First-principles data

monoclinic Zr₃Te₂S₂Se₂ (Cm) | LDA (remark: doubtful: the cell and its end members may not have kept one structure) | mixing enthalpy with respect to Cm Zr₃S₄Se₂ and Cm Zr₃Te₄Se₂: 6.945 meV per atom
tetragonal ZrNiCuSi₂ (I4̄m2), -1.2% uniaxial strain along [100] | HSE06 | cell volume per atom: 14 A^3/atom
tetragonal CaFI (P4/nmm) | r2SCAN | crystal density: 4.136 g cm⁻³ | average nearest-neighbor distance: 2.675 angstrom | cell length a: 4.014 angstrom | length of lattice vector c: 9.269 angstrom | average nearest-neighbor distance at the 4-coordinate Ca site: 2.371 angstrom
YSc2InN4 (I-4m2) | MACE-MPA-0 (machine-learned potential) | elastic tensor component C44: 131.3 GPa | ν_VRH: 0.223 | speed of sound (longitudinal, polycrystalline): 7.793 km/s | speed of sound (shear waves, polycrystal): 4.653 km/s | θ_D from the mean sound velocity: 657.0 K